- ScZrTaO6 in P42nm: SCAN electron band mass 1.48 m₀
- Ti2Zn3Al3 intermetallic in Pmmm: mBEEF (remark: doubtful: it includes the strain energy of another functional's geometry) ΔHf -0.39 eV atom⁻¹
- Nb3Co8Ni intermetallic in P3m1, under 12 GPa pressure: PBEsol net magnetic moment μ 0.10 μB per atom
- Be5 S1 Te4 in Imm2: HSE06 calculated band gap 2.27 eV